First-principles data

## NbMoS4 [P-6m2]
Meep, on r2SCAN results
wire-grid extinction ratio (ER) at λ = 365 nm: 27.3 dB
optical transmission through the wire-grid polarizer (WGP) at 365 nm: 66 %

## Co7Mn2Mg3 [R-3m]
Meep, on r2SCAN results
wire-grid extinction ratio (ER) at λ = 365 nm: 22.8 dB
optical transmission through the wire-grid polarizer (WGP) at 365 nm: 66 %

## HgTm2 [I4/mmm]
Meep, on r2SCAN results
wire-grid extinction ratio (ER) at λ = 365 nm: 25.8 dB
optical transmission through the wire-grid polarizer (WGP) at 365 nm: 67 %

## Cu4Ba3As4 [C2/m]
Meep, on r2SCAN results
wire-grid extinction ratio (ER) at λ = 365 nm: 21.2 dB
optical transmission through the wire-grid polarizer (WGP) at 365 nm: 67 %

## CoSc2Ge2 [P4/mbm]
Meep, on r2SCAN results
wire-grid extinction ratio (ER) at λ = 365 nm: 28.8 dB
optical transmission through the wire-grid polarizer (WGP) at 365 nm: 65 %

## ZrHf3N [Cm]
Meep, on r2SCAN results
wire-grid extinction ratio (ER) at λ = 365 nm: 25.2 dB
optical transmission through the wire-grid polarizer (WGP) at 365 nm: 66 %

## Ga2Mn3O8 [C2/m]
Meep, on r2SCAN+U with the gap of HSE06 results
wire-grid extinction ratio (ER) at λ = 365 nm: 4.6 dB
optical transmission through the wire-grid polarizer (WGP) at 365 nm: 86 %

## Bi2Hg [P-3m1]
Meep, on r2SCAN results
wire-grid extinction ratio (ER) at λ = 365 nm: 24.6 dB
optical transmission through the wire-grid polarizer (WGP) at 365 nm: 80 %

## Cu4Sc3Si4 [Immm]
Meep, on r2SCAN results
wire-grid extinction ratio (ER) at λ = 365 nm: 30.8 dB
optical transmission through the wire-grid polarizer (WGP) at 365 nm: 66 %

## Cu4Pd8Sr [I4/mmm]
Meep, on r2SCAN results
wire-grid extinction ratio (ER) at λ = 365 nm: 27.2 dB
optical transmission through the wire-grid polarizer (WGP) at 365 nm: 66 %

## ThHfN2 [R-3m]
Meep, on r2SCAN results
wire-grid extinction ratio (ER) at λ = 365 nm: 6.9 dB
optical transmission through the wire-grid polarizer (WGP) at 365 nm: 75 %

## TiHfSb [Pnma]
Meep, on r2SCAN results
wire-grid extinction ratio (ER) at λ = 365 nm: 28.2 dB
optical transmission through the wire-grid polarizer (WGP) at 365 nm: 65 %

## AlZn7 [P-6m2]
Meep, on r2SCAN+rVV10 results
wire-grid extinction ratio (ER) at λ = 365 nm: 31.6 dB
optical transmission through the wire-grid polarizer (WGP) at 365 nm: 85 %

## V3Sc2O8 [Cmc21]
Meep, on r2SCAN with the gap of HSE06 results
wire-grid extinction ratio (ER) at λ = 365 nm: 0.4 dB
optical transmission through the wire-grid polarizer (WGP) at 365 nm: 95 %

## Ga5Ir2Sc5 [Immm]
Meep, on r2SCAN results
wire-grid extinction ratio (ER) at λ = 365 nm: 30.8 dB
optical transmission through the wire-grid polarizer (WGP) at 365 nm: 65 %

## Ti6AuIn [Pm-3]
Meep, on r2SCAN results
wire-grid extinction ratio (ER) at λ = 365 nm: 24.6 dB
optical transmission through the wire-grid polarizer (WGP) at 365 nm: 65 %

## Ir6Sc2B [Fm-3m]
Meep, on r2SCAN results
wire-grid extinction ratio (ER) at λ = 365 nm: 40.0 dB
optical transmission through the wire-grid polarizer (WGP) at 365 nm: 64 %

## CdAgSb [F-43m]
Meep, on r2SCAN results
wire-grid extinction ratio (ER) at λ = 365 nm: 28.4 dB
optical transmission through the wire-grid polarizer (WGP) at 365 nm: 70 %

## Ho5SiS5 [C2/m]
Meep, on r2SCAN results
wire-grid extinction ratio (ER) at λ = 365 nm: 10.7 dB
optical transmission through the wire-grid polarizer (WGP) at 365 nm: 77 %

## Nb8LaO14 [Pbam]
Meep, on r2SCAN results
wire-grid extinction ratio (ER) at λ = 365 nm: 15.1 dB
optical transmission through the wire-grid polarizer (WGP) at 365 nm: 69 %

## AuAg2Hf2 [Cmcm]
Meep, on r2SCAN results
wire-grid extinction ratio (ER) at λ = 365 nm: 24.0 dB
optical transmission through the wire-grid polarizer (WGP) at 365 nm: 65 %

## TaSiAs [P4/nmm], gap: HSE06, wavelength: 365, period: 100, width: 30, height: 200
Meep, on r2SCAN results
wire-grid extinction ratio (ER) at λ = 365 nm: 61.5 dB
optical transmission through the wire-grid polarizer (WGP) at 365 nm: 52 %

## WGe2 [I4/mmm]
Meep, on r2SCAN results
wire-grid extinction ratio (ER) at λ = 365 nm: 43.7 dB
optical transmission through the wire-grid polarizer (WGP) at 365 nm: 63 %

## silver selenide [P212121]
Meep, on r2SCAN results
wire-grid extinction ratio (ER) at λ = 365 nm: 25.7 dB
optical transmission through the wire-grid polarizer (WGP) at 365 nm: 66 %